First-principles data

compound & symmetry & case & method & result \\
\hline
AlAs3Te6 & Pm & - & HSEsol & computed minimum direct energy gap 0.87 eV; computed fundamental gap including spin–orbit effects 0.39 eV; ρ 6.13 g/cm³; E_compound − E_competing phases 18 meV atom⁻¹ \\
Be₁₇Ag₂S₁₈ & No. 115 & - & HSE06 hybrid DFT & volume 15 A^3/atom \\
FeCaF₅ & No. 14 & - & r2SCAN+U & MFP above which phonons contribute half of κL at room temperature from the Boltzmann transport equation with r²SCAN+U 6.7 nm; Γ_4ph/Γ_total of heat-carrying phonons at room temperature (r2SCAN+U, BTE) 26.0 % \\
ThPt3Be & P4mm & - & GGA-PBEsol & ρ 16.30 g/cm³; E_compound − E_competing phases 16 meV atom⁻¹; electronic DOS g(EF) 0.30 per eV per atom \\
LaSb & No. 187 & - & Boltzmann transport in two models of scattering (r2SCAN's bands fitted to HSE06's, with spin-orbit coupling) & dual-sign Seebeck coefficient at 600 K 0.0 uV/K \\
CoTiLiSi & No. 216 & temperature: 300 & r2SCAN meta-GGA & c-axis phonon thermal conductivity κph at room temperature (Boltzmann transport equation, r²SCAN meta-GGA) 32.65 W/(m K) \\
W₃Sb & No. 223 & - & r2SCAN+rVV10 & formation enthalpy 0.5 eV per atom \\
Sr2Pd3O8 & R-3m & - & HSE06 hybrid DFT & formation enthalpy -1.2 eV per atom \\
In₃Ni₂Sc₃ & No. 189 & - & r2SCAN meta-GGA & square root of the Fermi-surface average of v_F² 4.57 10⁵ m/s; plasma frequency for light polarized along a 2.89 eV; ωp,b 2.89 eV; Drude plasma frequency for E ∥ c 5.52 eV \\
beta1-ZnPd (110) & - & - & r2SCAN meta-GGA & workfunction 4.4 eV \\
BeZn₃S₄ & No. 186 & - & HSE06 hybrid DFT & computed minimum direct energy gap 4.03 eV \\
NiMg & No. 123 & - & r2SCAN meta-GGA & formation enthalpy -0.1 eV per atom \\
Rh₃ScO₆ & No. 146 & temperature: 300, grain: 2 & Boltzmann equation in r2SCAN & Tr(κL)/3 at room temperature from DFT (r2SCAN) and the Boltzmann transport equation 28.58 W/(m K); κ_lat along the lowest-conductivity axis (T = 300 K, BTE, r²SCAN) 27.87 W/(m K); ratio of largest to smallest principal lattice thermal conductivity at room temperature from the phonon Boltzmann equation at the r²SCAN level 1.08; average phonon broadening relative to mode frequency at room temperature from the BTE with the r2SCAN functional 0.70 %; coherence fraction κC/(κP + κC) at room temperature from r2SCAN BTE calculations 0.55 %; average lattice thermal conductivity at room temperature for a grain size of 2 nm (BTE, r2SCAN) 1.60 W/(m K) \\
ZnBaGe₃ & No. 107 & - & r2SCAN meta-GGA & spread of the SC gap Δ(k) over the FS (r2SCAN, incl. any SOC correction) 51 %; intrinsic London penetration depth from r²SCAN, with any correction for spin-orbit coupling 42 nm; coherence length ξ of the defect-free superconductor from r2SCAN, with any correction for spin-orbit interaction 488 nm; λ⟨ω²⟩ (r2SCAN, with any SOC correction) 113 meV²; ω_log (r2SCAN, with any SOC correction) 11.4 meV; clean-limit depairing current density 12 MA/cm² \\
ordered Ba₀.₈Sr₀.₂O & No. 87 & - & r2SCAN meta-GGA & volume 20 A^3/atom \\
ZnGeN₂ & No. 26 & temperature: 300, grain: 20 & Boltzmann equation in PBEsol & average lattice thermal conductivity at room temperature from the Boltzmann transport equation (PBEsol) 72.86 W/(m K); lattice thermal conductivity along the least conductive direction at room temperature (BTE, PBEsol) 60.92 W/(m K); PBEsol-BTE phonon thermal conductivity anisotropy factor (maximum/minimum) at room temperature 1.37; PBEsol-BTE average phonon linewidth normalized by frequency at room temperature 0.57 %; fraction of lattice thermal conductivity due to wave-like tunneling at room temperature from the Boltzmann transport equation with PBEsol 0.18 %; mean phonon thermal conductivity κph at room temperature and 20 nm grain size from the Boltzmann transport equation with PBEsol force constants 9.40 W/(m K) \\
ordered Ga₀.₅Al₀.₅Sb & No. 160 & - & r2SCAN+rVV10 & aa component of the lattice thermal conductivity tensor at room temperature (BTE with r2SCAN force constants) 41.33 W/(m K); κph(300 K) parallel to b from the Peierls–Boltzmann equation at the r²SCAN level 41.33 W/(m K); c-axis phonon thermal conductivity κph at room temperature (Boltzmann transport equation, r²SCAN meta-GGA) 38.05 W/(m K); thermal-conductivity-weighted median phonon mean free path at room temperature from r2SCAN BTE calculations 825.6 nm; isotope-pure κph at room temperature, averaged over directions (BTE, r2SCAN) 41.11 W/(m K); proportion of heat-carrying phonon scattering due to four-phonon interactions in an r2SCAN BTE calculation at room temperature 18.9 % \\
Sr3SnTe4 & Pm-3m & (100) surface & r2SCAN+rVV10 & surface formation energy 0.4 J/m^2 \\
ZrTeSe₂ & No. 62 & - & r2SCAN+rVV10 & volume 26 A^3/atom \\
InTl₃Te₄ & No. 121 & temperature: 600, bands: hse06, doping: 20 & Boltzmann transport at a constant relaxation time (r2SCAN's bands fitted to HSE06's, with spin-orbit coupling) & Seebeck coefficient at 600 K and a hole concentration of 10²⁰ cm⁻³ in the constant relaxation time approximation 112 uV/K; hole m*_cond at p = 10²⁰ cm⁻³ and 600 K 0.48 m0; complexity factor Nv*K* at a hole doping level of 10²⁰ cm⁻³ and T = 600 K 0.9; p-type power factor maximised over carrier concentration at 600 K for a 10 fs scattering time 7.6 μW/(cm K²); p-type PF_max (best axis, 600 K, τ = 10 fs) 9.1 μW/(cm K²); ratio of the maximum p-type power factor along the best axis to the worst-axis power factor at the same carrier concentration and 600 K 2.0 \\
IrThSb & No. 216 & temperature: 900, bands: hse06, carriers: holes, doping: 19 & phonons at Γ and the response to a field (r2SCAN) & DC dielectric constant specified in the AMSET settings 28.1; effective polar optical phonon energy 13 meV \\
rock-salt LiH & - & - & r2SCAN+rVV10, without spin-orbit coupling, averaged at 300 K, over all directions & avg. mh* 0.49 m0 \\
W₃Nb & No. 166 & - & r2SCAN meta-GGA & net transport spin polarization along the majority-spin direction 0.00 %; smallest principal plasma frequency 6.71 eV; largest plasma energy ħω_p along any direction 6.92 eV; electron mean free path–resistivity product λρ_0 9.7 10⁻¹⁶ Ω m²; minimum ρλ over the transport axes 9.2 10⁻¹⁶ Ω m²; product of bulk resistivity and mean free path along the least favourable axis 10.0 10⁻¹⁶ Ω m² \\
MoSi (112̄2) & No. 187 & - & r2SCAN meta-GGA & workfunction 4.3 eV \\